When LiTiO2F (C2/m) is calculated with r2SCAN+rVV10, the elastic shear modulus is 36 GPa and the modulus of elasticity in tension is 96 GPa.
We ran r²SCAN on the calcium cadmium oxide CaCdO₂ (R3̄m) and found that its elastic shear modulus is 60 GPa and its modulus of elasticity in tension is 156 GPa.
When KNaLa₂TiVO₈ (P4mm) is calculated with r²SCAN, the elastic shear modulus is 46 GPa and the modulus of elasticity in tension is 118 GPa.
We ran r2SCAN+U+rVV10 on the copper nickel oxide CuNiO₂ (C2/m) and found that its elastic shear modulus is 73 GPa and its modulus of elasticity in tension is 194 GPa.
When LiMgBN2 (I-4m2) is calculated with r²SCAN, the elastic shear modulus is 26 GPa and the modulus of elasticity in tension is 70 GPa.
We ran r²SCAN on the lithium manganese selenide LiMnSe₂ (P3̄m1) and found that its elastic shear modulus is 12 GPa and its modulus of elasticity in tension is 34 GPa.
We ran r²SCAN on Gd₂YMg₂Si₃O₁₁N (I4̄) and found that its elastic shear modulus is 94 GPa and its modulus of elasticity in tension is 237 GPa.
When Cu₉O₈(O₂) (P1̄) is calculated with r2SCAN+U+rVV10, the elastic shear modulus is 32 GPa and the modulus of elasticity in tension is 88 GPa.
When intermetallic La₆Rh₅ (Pnnm) is calculated with r²SCAN, the elastic shear modulus is 22 GPa and the modulus of elasticity in tension is 59 GPa.
We ran GGA-PBEsol on intermetallic Ta₂W₃Au₂ (I4/mmm) and found that its elastic shear modulus is 98 GPa and its modulus of elasticity in tension is 261 GPa.
We ran r²SCAN on the strontium magnesium gallium nitride SrMg₂Ga₂N₄ (P4/m) and found that its elastic shear modulus is 70 GPa and its modulus of elasticity in tension is 179 GPa.
We ran r²SCAN on intermetallic CuAu₃Al₂ (Pmc2₁) and found that its elastic shear modulus is 29 GPa and its modulus of elasticity in tension is 82 GPa.
When the hafnium telluride Hf₁₅Te₁₆ (I4mm) is calculated with r2SCAN+rVV10, the elastic shear modulus is 37 GPa and the modulus of elasticity in tension is 88 GPa.
We ran r2SCAN+rVV10 on Tl(IO₃)(SeO₄) (P1̄) and found that its elastic shear modulus is 12 GPa and its modulus of elasticity in tension is 33 GPa.
When intermetallic Sc₄Co₃Cd₃ (P4/mmm) is calculated with r²SCAN, the elastic shear modulus is 52 GPa and the modulus of elasticity in tension is 128 GPa.
When TaO₂F (P6̄m2) is calculated with r²SCAN, the elastic shear modulus is 72 GPa and the modulus of elasticity in tension is 178 GPa.
When intermetallic LaCoAl (C2/m) is calculated with r²SCAN, the elastic shear modulus is 32 GPa and the modulus of elasticity in tension is 82 GPa.
When the nickel zinc carbide Ni₃ZnC (Pm3̄m) is calculated with r²SCAN, the elastic shear modulus is 62 GPa and the modulus of elasticity in tension is 169 GPa.
We ran r2SCAN+rVV10 on α-SrSiO3 (C2/c) and found that its elastic shear modulus is 45 GPa and its modulus of elasticity in tension is 115 GPa.
We ran r²SCAN on MnTi4O10 (I41/a) and found that its elastic shear modulus is 70 GPa and its modulus of elasticity in tension is 187 GPa.
When Li₂B₃C₂N (Cmcm) is calculated with r²SCAN, the elastic shear modulus is 112 GPa and the modulus of elasticity in tension is 268 GPa.
When the magnesium tin selenide Mg₃₀SnSe₃₂ (Pm3̄m) is calculated with r2SCAN+rVV10, the elastic shear modulus is 44 GPa and the modulus of elasticity in tension is 108 GPa.
We ran r²SCAN on Hf₃Pt₂CuInGe₂ (P3m1) and found that its elastic shear modulus is 68 GPa and its modulus of elasticity in tension is 177 GPa.
We ran r²SCAN on the sodium gallium oxide NaGa₃O₅ (C2/m) and found that its elastic shear modulus is 77 GPa and its modulus of elasticity in tension is 198 GPa.
We ran r²SCAN on the potassium strontium vanadium oxide KSr₂VO₅ (I4/mcm) and found that its elastic shear modulus is 42 GPa and its modulus of elasticity in tension is 105 GPa.
As measured, AlN (hexagonal, P63mc) has a Young's modulus of 330 GPa. As measured, AlN (wurtzite, P63mc) has a shear modulus of 154 GPa (single crystal, indentation). We ran r²SCAN on 6H-AlN and found that its elastic shear modulus is 133 GPa and its modulus of elasticity in tension is 329 GPa.
We ran r²SCAN on LuMgScTiO₆ (R3̄) and found that its elastic shear modulus is 82 GPa and its modulus of elasticity in tension is 214 GPa.
When CaLaCu4 (Imm2) is calculated with r²SCAN, the elastic shear modulus is 21 GPa and the modulus of elasticity in tension is 58 GPa.
When K₄Ba₄Bi₄HfSn₃O₂₄ (I4̄2m) is calculated with r²SCAN, the elastic shear modulus is 92 GPa and the modulus of elasticity in tension is 225 GPa.
When CuMg14CdO16 (Pmmm) is calculated with r2SCAN+U, the elastic shear modulus is 116 GPa and the modulus of elasticity in tension is 282 GPa.
We ran r²SCAN on the potassium hafnium nitride K₅Hf₁₂N₁₈ (P2/m) and found that its elastic shear modulus is 72 GPa and its modulus of elasticity in tension is 181 GPa.
We ran r²SCAN on Ba₃Ca₄H₁₂Cl₂ (P6̄) and found that its elastic shear modulus is 24 GPa and its modulus of elasticity in tension is 60 GPa.